DFT results

- monoclinic (P21/c) Hf0.5Zr0.5O2 with La on 6.25% of the cation sites, Si on 3.12% of the cation sites and compensating vacancies on 1.56% of the O sites, stress-free, one quasi-random Zr15Hf14La2SiO63 cell: r2SCAN+rVV10 (remark: not checked against measurements) Hill bulk modulus, B<sub>H</sub> 177 GPa, G<sub>H</sub> 80 GPa
- polar orthorhombic (Pca21) ZrO2 with Ce on 9.38% of the cation sites, stress-free, one quasi-random Zr29Ce3O64 cell: r2SCAN (remark: not checked against measurements) Hill bulk modulus, B<sub>H</sub> 202 GPa, G<sub>H</sub> 99 GPa
- m-HfO<sub>2</sub> (space group P21/c) with substitutional Al at 12.5% and Ge at 6.25% of cation sites plus charge-compensating vacancies at 3.12% of O sites, fully relaxed, single Hf<sub>26</sub>Al<sub>4</sub>Ge<sub>2</sub>O<sub>62</sub> SQS: r2SCAN+rVV10 (remark: not checked against measurements) Hill bulk modulus, B<sub>H</sub> 200 GPa, G<sub>H</sub> 87 GPa
- cation-codoped polar orthorhombic HfO<sub>2</sub> containing La (12.5% of cation sites) and Nb (12.5% of cation sites), fully relaxed, single Hf<sub>24</sub>La<sub>4</sub>Nb<sub>4</sub>O<sub>64</sub> SQS: r2SCAN+rVV10 (remark: not checked against measurements) Hill bulk modulus, B<sub>H</sub> 157 GPa, G<sub>H</sub> 90 GPa
- polar orthorhombic (Pca21) ZrO2 with Mg on 3.12% of the cation sites and Nb on 6.25% of the cation sites, stress-free, one quasi-random Zr29Nb2MgO64 cell: r2SCAN+rVV10 (remark: not checked against measurements) Hill bulk modulus, B<sub>H</sub> 202 GPa, G<sub>H</sub> 106 GPa
- polar orthorhombic (Pca21) ZrO<sub>2</sub> with Tm on 12.5% of the cation sites and compensating vacancies on 3.12% of the O sites, fully relaxed, single Zr<sub>28</sub>Tm<sub>4</sub>O<sub>62</sub> SQS: HSE06 (remark: not checked against measurements; the polar phase is strongly distorted) Hill bulk modulus, B<sub>H</sub> 196 GPa, G<sub>H</sub> 85 GPa
- polar orthorhombic (Pca21) ZrO<sub>2</sub> with Cr on 6.25% of the cation sites and compensating vacancies on 1.56% of the O sites, fully relaxed, single Zr<sub>30</sub>Cr<sub>2</sub>O<sub>63</sub> SQS: LDA (remark: not checked against measurements) Hill bulk modulus, B<sub>H</sub> 216 GPa, G<sub>H</sub> 100 GPa
- polar orthorhombic (Pca21) ZrO2 with Mg on 3.12% of the cation sites and compensating vacancies on 1.56% of the O sites, stress-free, one quasi-random Zr31MgO63 cell: HSE06 (remark: not checked against measurements) Hill bulk modulus, B<sub>H</sub> 200 GPa, G<sub>H</sub> 101 GPa
- La,Ce-codoped polar orthorhombic (Pca2_1) ZrO<sub>2</sub> with La on 12.5% and Ce on 6.25% of the cation sites and compensating vacancies on 3.12% of the O sites, fully relaxed, single Zr<sub>26</sub>La<sub>4</sub>Ce<sub>2</sub>O<sub>62</sub> SQS: r2SCAN (remark: not checked against measurements; the polar phase is strongly distorted) Hill bulk modulus, B<sub>H</sub> 190 GPa, G<sub>H</sub> 81 GPa
- Lu-doped tetragonal (P42/nmc) Hf<sub>0.5</sub>Zr<sub>0.5</sub>O<sub>2</sub> with Lu on 6.25% of cation sites and compensating vacancies on 1.56% of O sites, fully relaxed, single Hf<sub>15</sub>Zr<sub>15</sub>Lu<sub>2</sub>O<sub>63</sub> SQS: r2SCAN+rVV10 (remark: not checked against measurements) Hill bulk modulus, B<sub>H</sub> 200 GPa, G<sub>H</sub> 73 GPa
- Pca2_1 Hf<sub>0.5</sub>Zr<sub>0.5</sub>O<sub>2</sub>:V with 12.5% V and 3.12% charge-compensating vacancies, both on the cation sublattice, fully relaxed, single Zr<sub>14</sub>Hf<sub>13</sub>V<sub>4</sub>O<sub>64</sub> SQS: PBEsol (remark: not checked against measurements; uncertain, as one strain is very soft) Hill bulk modulus, B<sub>H</sub> 100 GPa, G<sub>H</sub> 47 GPa
- HfO<sub>2</sub> with the monoclinic P21/c structure and dual cation substitution by In (3.12%) and Ta (3.12%), fully relaxed, single Hf<sub>30</sub>InTaO<sub>64</sub> SQS: r2SCAN+rVV10 (remark: not checked against measurements) Hill bulk modulus, B<sub>H</sub> 189 GPa, G<sub>H</sub> 103 GPa
- polar o-HfO<sub>2</sub> co-doped with cation-site Al (3.12%) and anion-site F (1.56%), fully relaxed, single Hf<sub>31</sub>AlO<sub>63</sub>F SQS: HSE06 (remark: not checked against measurements) Hill bulk modulus, B<sub>H</sub> 208 GPa, G<sub>H</sub> 112 GPa
- polar orthorhombic (Pca21) Hf<sub>0.5</sub>Zr<sub>0.5</sub>O<sub>2</sub> with Fe on 12.5% of the cation sites and compensating vacancies on 3.12% of the O sites, fully relaxed, single Hf<sub>14</sub>Zr<sub>14</sub>Fe<sub>4</sub>O<sub>62</sub> SQS: r2SCAN (remark: not checked against measurements) Hill bulk modulus, B<sub>H</sub> 179 GPa, G<sub>H</sub> 84 GPa
- HfO<sub>2</sub> with the monoclinic P21/c structure and dual cation substitution by Al (3.12%) and V (3.12%), fully relaxed, single Hf<sub>30</sub>AlVO<sub>64</sub> SQS: r2SCAN+rVV10 (remark: not checked against measurements) Hill bulk modulus, B<sub>H</sub> 194 GPa, G<sub>H</sub> 93 GPa
- polar orthorhombic (Pca21) Hf0.5Zr0.5O2 with Tm on 18.8% of the cation sites and compensating vacancies on 4.69% of the O sites, stress-free, one quasi-random Hf13Zr13Tm6O61 cell: r2SCAN (remark: not checked against measurements; the polar phase is strongly distorted) Hill bulk modulus, B<sub>H</sub> 207 GPa, G<sub>H</sub> 88 GPa
- Pb-doped tetragonal (P42/nmc) Hf<sub>0.5</sub>Zr<sub>0.5</sub>O<sub>2</sub> with Pb on 9.38% of cation sites and compensating vacancies on 4.69% of O sites, fully relaxed, single Zr<sub>15</sub>Hf<sub>14</sub>Pb<sub>3</sub>O<sub>61</sub> SQS: r2SCAN+rVV10 (remark: not checked against measurements; the tetragonal cell is distorted, and is tetragonal only on average) Hill bulk modulus, B<sub>H</sub> 195 GPa, G<sub>H</sub> 75 GPa
- Pca2_1 HfO<sub>2</sub> with 12.5 cat.% La clustered on adjacent cation sites and compensating V_O on 3.12% of O sites, Hf<sub>28</sub>La<sub>4</sub>O<sub>62</sub> supercell, zero stress: r2SCAN+rVV10 (remark: not checked against measurements; the polar phase is strongly distorted; uncertain, as one strain is very soft) Hill bulk modulus, B<sub>H</sub> 210 GPa, G<sub>H</sub> 89 GPa
- monoclinic (P21/c) HfO2 with Bi on 12.5% of the cation sites and compensating vacancies on 3.12% of the O sites, stress-free, one quasi-random Hf28Bi4O62 cell: r2SCAN+rVV10 (remark: not checked against measurements) Hill bulk modulus, B<sub>H</sub> 188 GPa, G<sub>H</sub> 82 GPa
- polar orthorhombic (Pca21) ZrO2 with Nb on 12.5% of the cation sites and compensating vacancies on 3.12% of the cation sites, stress-free, one quasi-random Zr27Nb4O64 cell: r2SCAN (remark: not checked against measurements) Hill bulk modulus, B<sub>H</sub> 160 GPa, G<sub>H</sub> 93 GPa
- t-phase Hf<sub>0.5</sub>Zr<sub>0.5</sub>O<sub>2</sub> (space group P42/nmc) with 12.5 cation% Y and 12.5 cation% Nb, fully relaxed, single Hf<sub>12</sub>Zr<sub>12</sub>Y<sub>4</sub>Nb<sub>4</sub>O<sub>64</sub> SQS: r2SCAN+rVV10 (remark: not checked against measurements) Hill bulk modulus, B<sub>H</sub> 198 GPa, G<sub>H</sub> 62 GPa
- polar orthorhombic (Pca21) ZrO<sub>2</sub> with Sr on 6.25% of the cation sites and compensating vacancies on 3.12% of the O sites, fully relaxed, single Zr<sub>30</sub>Sr<sub>2</sub>O<sub>62</sub> SQS: r2SCAN (remark: not checked against measurements) Hill bulk modulus, B<sub>H</sub> 185 GPa, G<sub>H</sub> 90 GPa
- tetragonal (P42/nmc) HfO2 with Dy on 18.8% of the cation sites and compensating vacancies on 4.69% of the O sites, stress-free, one quasi-random Hf26Dy6O61 cell: r2SCAN+rVV10 (remark: not checked against measurements; the tetragonal cell is distorted, and is tetragonal only on average; nearer to cubic than to tetragonal) Hill bulk modulus, B<sub>H</sub> 213 GPa, G<sub>H</sub> 81 GPa
- Gd,Si-codoped polar orthorhombic (Pca2_1) ZrO<sub>2</sub> with Gd on 12.5% and Si on 6.25% of the cation sites and compensating vacancies on 3.12% of the O sites, fully relaxed, single Zr<sub>26</sub>Gd<sub>4</sub>Si<sub>2</sub>O<sub>62</sub> SQS: HSE06 (remark: not checked against measurements; the polar phase is strongly distorted) Hill bulk modulus, B<sub>H</sub> 172 GPa, G<sub>H</sub> 79 GPa
- polar orthorhombic (Pca21) HfO2 with Y on 12.5% of the cation sites and Ta on 12.5% of the cation sites, stress-free, one quasi-random Hf24Y4Ta4O64 cell: r2SCAN (remark: not checked against measurements) Hill bulk modulus, B<sub>H</sub> 200 GPa, G<sub>H</sub> 108 GPa
- polar orthorhombic (Pca21) Hf0.5Zr0.5O2 with Ti on 25% of the cation sites, stress-free, one quasi-random Hf12Zr12Ti8O64 cell: r2SCAN+rVV10 (remark: not checked against measurements) Hill bulk modulus, B<sub>H</sub> 137 GPa, G<sub>H</sub> 93 GPa
- cation-codoped polar orthorhombic HfO<sub>2</sub> containing La (3.12% of cation sites) and Nb (3.12% of cation sites), fully relaxed, single Hf<sub>30</sub>LaNbO<sub>64</sub> SQS: PBEsol (remark: not checked against measurements) Hill bulk modulus, B<sub>H</sub> 212 GPa, G<sub>H</sub> 108 GPa
- polar orthorhombic HfO<sub>2</sub> (S.G. 29, Pca21), 1.56% O site vacancies, uncompensated, Hf<sub>32</sub>O<sub>63</sub> supercell, zero stress: LDA (remark: not checked against measurements) Hill bulk modulus, B<sub>H</sub> 234 GPa, G<sub>H</sub> 119 GPa
- vacancy-compensated Co-doped Hf<sub>0.5</sub>Zr<sub>0.5</sub>O<sub>2</sub> (monoclinic, P21/c) with 9.38% Co on cation sites and 4.69% vacancies on O sites, fully relaxed, single Zr<sub>15</sub>Hf<sub>14</sub>Co<sub>3</sub>O<sub>61</sub> SQS: r2SCAN+rVV10 (remark: not checked against measurements) Hill bulk modulus, B<sub>H</sub> 192 GPa, G<sub>H</sub> 86 GPa
- cation-codoped polar orthorhombic Hf<sub>0.5</sub>Zr<sub>0.5</sub>O<sub>2</sub> containing Al (6.25% of cation sites) and Ta (6.25% of cation sites), fully relaxed, single Hf<sub>14</sub>Zr<sub>14</sub>Al<sub>2</sub>Ta<sub>2</sub>O<sub>64</sub> SQS: r2SCAN+rVV10 (remark: not checked against measurements) Hill bulk modulus, B<sub>H</sub> 202 GPa, G<sub>H</sub> 106 GPa
- Be-doped tetragonal (P42/nmc) ZrO<sub>2</sub> with Be on 6.25% of cation sites and compensating vacancies on 3.12% of O sites, fully relaxed, single Zr<sub>30</sub>Be<sub>2</sub>O<sub>62</sub> SQS: r2SCAN+rVV10 (remark: not checked against measurements) Hill bulk modulus, B<sub>H</sub> 183 GPa, G<sub>H</sub> 50 GPa
- tetragonal (P42/nmc) Hf0.5Zr0.5O2 with Yb on 18.8% of the cation sites and compensating vacancies on 4.69% of the O sites, stress-free, one quasi-random Hf13Zr13Yb6O61 cell: r2SCAN+rVV10 (remark: not checked against measurements; nearer to cubic than to tetragonal) Hill bulk modulus, B<sub>H</sub> 194 GPa, G<sub>H</sub> 70 GPa